According to r²SCAN+rVV10, a free-standing ZrO₂ slab (parent phase: monoclinic P21/c, orientation: (1̄11), cation layers: 6) (bare, defects per 44 Å²: 1 Sr on Zr and 1 V_O, dopant position: cation layer 1 (surface)) (remark: not checked against measurements) has a mean change on doping in the bond vectors of cation layer 1 (counted from the face near the dopants) of 0.46 Å, a mean change on doping in the bond vectors of cation layer 2 (counted from the face near the dopants) of 0.08 Å, a mean change on doping in the bond vectors of cation layer 3 (counted from the face near the dopants) of 0.02 Å, a mean change on doping in the bond vectors of cation layer 4 (counted from the face near the dopants) of 0.01 Å, a mean change on doping in the bond vectors of cation layer 5 (counted from the face near the dopants) of 0.00 Å and a mean change on doping in the bond vectors of cation layer 6 (counted from the face near the dopants) of 0.01 Å. At the r²SCAN+rVV10 level, a free-standing HfO₂ slab (parent phase: monoclinic P21/c, orientation: (1̄11), cation layers: 6) (Sm-doped in the first subsurface cation layer, 2 Sm on Hf sites and 1 oxygen vacancy per 44 Å², unpassivated) (remark: not checked against measurements; includes a move of the O vacancy to the surface) shows a mean change on doping in the bond vectors of cation layer 1 (counted from the face near the dopants) of 0.80 Å, a mean change on doping in the bond vectors of cation layer 2 (counted from the face near the dopants) of 0.55 Å, a mean change on doping in the bond vectors of cation layer 3 (counted from the face near the dopants) of 0.22 Å, a mean change on doping in the bond vectors of cation layer 4 (counted from the face near the dopants) of 0.11 Å, a mean change on doping in the bond vectors of cation layer 5 (counted from the face near the dopants) of 0.06 Å and a mean change on doping in the bond vectors of cation layer 6 (counted from the face near the dopants) of 0.04 Å. At the r²SCAN+rVV10 level, an unsupported (101) nanosheet comprising 6 cationic layers of t-ZrO₂ (P42/nmc) (indexed with a = 3.6 Å, b = 3.6 Å, c = 5.2 Å, no adsorbates, Al-doped in the first cation layer, 2 Al on Zr sites and 1 O vacancy per 45 Å² cell) (remark: not checked against measurements) shows a mean change on doping in the bond vectors of cation layer 1 (counted from the face near the dopants) of 0.80 Å, a mean change on doping in the bond vectors of cation layer 2 (counted from the face near the dopants) of 0.26 Å, a mean change on doping in the bond vectors of cation layer 3 (counted from the face near the dopants) of 0.07 Å, a mean change on doping in the bond vectors of cation layer 4 (counted from the face near the dopants) of 0.02 Å, a mean change on doping in the bond vectors of cation layer 5 (counted from the face near the dopants) of 0.02 Å and a mean change on doping in the bond vectors of cation layer 6 (counted from the face near the dopants) of 0.05 Å. According to r²SCAN+rVV10, a free-standing Hf₀.₅Zr₀.₅O₂ slab (parent phase: monoclinic P21/c, orientation: (1̄11), cation layers: 6) (Ga-doped on Hf sites, 2 Ga and 1 O vacancy per 44 Å² cell, Hf and Zr alternating by plane, bare, dopants in the outermost cation layer) (remark: not checked against measurements) has a mean change on doping in the bond vectors of cation layer 1 (counted from the face near the dopants) of 0.75 Å, a mean change on doping in the bond vectors of cation layer 2 (counted from the face near the dopants) of 0.09 Å, a mean change on doping in the bond vectors of cation layer 3 (counted from the face near the dopants) of 0.02 Å, a mean change on doping in the bond vectors of cation layer 4 (counted from the face near the dopants) of 0.01 Å, a mean change on doping in the bond vectors of cation layer 5 (counted from the face near the dopants) of 0.00 Å and a mean change on doping in the bond vectors of cation layer 6 (counted from the face near the dopants) of 0.00 Å.